Computed values

According to LDA, a (11-20)-oriented surface of trigonal In<sub>2</sub>GaAlN<sub>4</sub> [P3m1] (film 8.4 angstroms in thickness) (remark: doubtful: it includes the strain energy of another functional's geometry) has an E<sub>surf</sub> of 1.55 J/m². According to PET-OMat-S (machine-learned potential), a (010)-oriented surface of orthorhombic ScNiSi [Pnma] (film 6.0 angstroms in thickness) has an E<sub>surf</sub> of 1.81 J/m². According to r²SCAN, a (001)-oriented surface of galena (PbS) [Fm-3m] (film 18.0 angstroms in thickness) (remark: doubtful: it includes the strain energy of another functional's geometry) has an E<sub>surf</sub> of 0.22 J/m². At the PET-OMat-S (machine-learned potential) level, a (100)-oriented surface of tetragonal CaMnCoP<sub>2</sub> [I-4m2] (film 7.6 angstroms in thickness) shows an E<sub>surf</sub> of 1.49 J/m². At the r²SCAN level, a (100)-oriented surface of ε-Cu<sub>3</sub>Sn [Pmmn] (film 4.3 angstroms in thickness) (remark: doubtful: it includes the strain energy of another functional's geometry) shows an E<sub>surf</sub> of 0.97 J/m². According to GGA-PBEsol, a (100)-oriented surface of monoclinic FePdAs<sub>2</sub>Se<sub>2</sub> [P2<sub>1</sub>] (film 17.5 angstroms in thickness) (remark: doubtful) has an E<sub>surf</sub> of 1.04 J/m². According to PET-OMat-S (machine-learned potential), the (100) surface of orthorhombic NiGe [Pnma] (10.6 Å film) has an E<sub>surf</sub> of 1.63 J/m². According to GGA-PBEsol, the (010) surface of TaNbP2 [Pc] (4.7 Å film) has an E<sub>surf</sub> of 2.33 J/m². At the MACE-MPA-0+D3(BJ) (machine-learned potential) level, a (010)-oriented surface of orthorhombic SnSiO<sub>4</sub> [Cmmm] (film 9.8 angstroms in thickness) shows an E<sub>surf</sub> of 1.57 J/m². At the rev-vdW-DF2 level, a (110)-oriented surface of chalcopyrite AgGaS<sub>2</sub> [I-42d] (film 8.0 angstroms in thickness) (remark: doubtful: it includes the strain energy of another functional's geometry) shows an E<sub>surf</sub> of 0.52 J/m². At the GGA-PBEsol level, a (100)-oriented surface of tetragonal IrPtO<sub>4</sub> [P-42<sub>1</sub>m] (film 6.9 angstroms in thickness) (remark: doubtful: it includes the strain energy of another functional's geometry) shows an E<sub>surf</sub> of 1.77 J/m². According to GGA-PBEsol, a (11-20)-oriented surface of trigonal Cd<sub>2</sub>SSe [P3m1] (film 4.3 angstroms in thickness) (remark: doubtful: it includes the strain energy of another functional's geometry) has an E<sub>surf</sub> of 0.30 J/m². At the GGA-PBE level, the (100) surface of IrNiGe2 [Pmn21] (7.3 Å film) shows an E<sub>surf</sub> of 1.53 J/m². According to GGA-PBEsol, a (100)-oriented surface of tetragonal In<sub>4</sub>AlP<sub>4</sub>Sb [I-4] (film 18.7 angstroms in thickness) has an E<sub>surf</sub> of 0.84 J/m². According to LDA, a (100)-oriented surface of tetragonal ZrTiO<sub>4</sub> [I-4m2] (film 5.9 angstroms in thickness) (remark: doubtful: it includes the strain energy of another functional's geometry) has an E<sub>surf</sub> of 0.95 J/m². At the revPBE level, a (010)-oriented surface of orthorhombic Pd<sub>2</sub>Zn [Pnma] (film 4.2 angstroms in thickness) (remark: doubtful: it includes the strain energy of another functional's geometry) shows an E<sub>surf</sub> of 1.14 J/m². According to GGA-PBE, the (110) surface of Al2CoCu [P4/mmm] (8.0 Å film) (remark: doubtful: it includes the strain energy of another functional's geometry) has an E<sub>surf</sub> of 1.52 J/m². At the WC level, a (11-20)-oriented surface of hcp Tl (film 8.6 angstroms in thickness) (remark: doubtful: it includes the strain energy of another functional's geometry) shows an E<sub>surf</sub> of 0.40 J/m². When Tl (phase not stated) is measured, the mean surface energy is 0.56 J/m² (553 K). At the rSCAN level, the (110) surface of ZrPtSi [F-43m] (8.7 Å film) (remark: doubtful: it includes the strain energy of another functional's geometry) shows an E<sub>surf</sub> of 2.11 J/m². According to PET-MAD-S 1.6 (machine-learned potential), a (010)-oriented surface of orthorhombic HfTiGe<sub>2</sub> [Amm2] (film 7.6 angstroms in thickness) has an E<sub>surf</sub> of 1.54 J/m². At the GGA-PBEsol level, the (110) surface of stishovite (SiO2) [P42/mnm] (8.9 Å film) shows an E<sub>surf</sub> of 1.43 J/m². Experiment gives SiO2 (amorphous) a mean surface energy of 0.26 J/m² (siloxane (Si-O-Si) surface). According to GGA-PBEsol, a (111)-oriented surface of vacancy-ordered double perovskite Cs<sub>2</sub>ZrI<sub>6</sub> (film 20.0 angstroms in thickness) has an E<sub>surf</sub> of 0.06 J/m². At the GGA-PBE level, a (0001)-oriented surface of δ-Al<sub>3</sub>Ni<sub>2</sub> (film 14.7 angstroms in thickness) shows an E<sub>surf</sub> of 1.70 J/m². According to LDA, a (100)-oriented surface of t-HfO<sub>2</sub> (film 7.1 angstroms in thickness) (remark: doubtful: it includes the strain energy of another functional's geometry) has an E<sub>surf</sub> of 1.41 J/m². According to r²SCAN, the (0001) surface of CaMg2Bi2 [P-3m1] (7.6 Å film) (remark: doubtful: it includes the strain energy of another functional's geometry) has an E<sub>surf</sub> of 0.55 J/m². According to PBE+D3, a (11-20)-oriented surface of rhombohedral Zn<sub>2</sub>STe [R3m] (film 8.2 angstroms in thickness) (remark: doubtful: it includes the strain energy of another functional's geometry) has an E<sub>surf</sub> of 0.45 J/m². According to GGA-PBEsol, a (11-20)-oriented surface of trigonal MgZn<sub>2</sub>S<sub>2</sub>Se [P3m1] (film 7.8 angstroms in thickness) has an E<sub>surf</sub> of 0.49 J/m². According to GGA-PBEsol, the (100) surface of MnAs [Pnma] (8.1 Å film) has an E<sub>surf</sub> of 2.08 J/m². According to LDA, a (11-20)-oriented surface of rhombohedral YScIn<sub>2</sub>N<sub>4</sub> [R-3m] (film 5.0 angstroms in thickness) (remark: doubtful: it includes the strain energy of another functional's geometry) has an E<sub>surf</sub> of 2.38 J/m². At the GGA-PBE level, a (110)-oriented surface of monoclinic Lu<sub>2</sub>Si<sub>2</sub>O<sub>7</sub> [C2/m] (film 5.3 angstroms in thickness) shows an E<sub>surf</sub> of 1.05 J/m². According to GGA-PBEsol, a (11-20)-oriented surface of trigonal Cd<sub>3</sub>Se<sub>2</sub>Te [P3m1] (film 6.6 angstroms in thickness) has an E<sub>surf</sub> of 0.32 J/m². At the PET-OMAD-S (machine-learned potential) level, the (010) surface of AuIn2Sn2 [Fmm2] (9.7 Å film) (remark: doubtful) shows an E<sub>surf</sub> of 0.43 J/m².